Simulation summary

Formula, Space group, Method, Remark, net spin moment [μB per atom]
CeRhAl₄Si₂, P4/mmm, r2SCAN, the magnetic order is undecided, 0.12
Hf₂TiN₂, C2/m, r2SCAN, -, 0.00
PdV₄₇N₂₄, Cm, r2SCAN, -, 0.00
Zn₁₁BeTi₂₄O₆₀, Imm2, r2SCAN, -, 0.00
VMo, Cmmm, r2SCAN, -, 0.00
Zn₂₄V₁₅SbO₆₄, Cm, r2SCAN, -, 0.00
Ca₃Pt₂Si₂, Pbcm, r2SCAN, -, 0.00
MgFe₂PdO₆, R3, r2SCAN, -, 0.00
BaCdAsF, P4/nmm, r2SCAN+rVV10, -, 0.00
La2BiMn6Rh7O24, R-3, HSE06, -, 0.00
Heusler Cu2ZrAl, Fm-3m, r2SCAN, -, 0.00
Cr₁₅Ta₁₆TeO₈₈, R3m, r2SCAN+rVV10, -, 0.00
Th₃AsTe₃, P2₁/m, r2SCAN+rVV10, -, 0.00
Y₄AgTe, P2₁/m, r2SCAN+rVV10, the magnetic order is undecided, 0.03
MgO, Fm-3m, r2SCANh, -, 0.00
Ag₁₆ZnBe₇Ge₈S₃₂, I4̄, r2SCANh, -, 0.00
MgCu₄Sb, F4̄3m, r2SCAN, -, 0.00
ordered HgSe₀.₂₅S₀.₇₅, C2, r2SCAN, -, 0.00
Zr₂CN, R3̄m, r2SCAN, -, 0.00
CdInSbTe, Pmn21, r2SCAN+rVV10, -, 0.00
Ag₄Zn₇In₄SbTe₁₆, I4̄, HSEsol, -, 0.00
MgZnSnO4, Imma, r2SCAN, -, 0.00
monoclinic Cu2GeS3, Cc, r2SCAN, -, 0.00
GaCrTeO₆, P4₂nm, r2SCAN, -, 0.00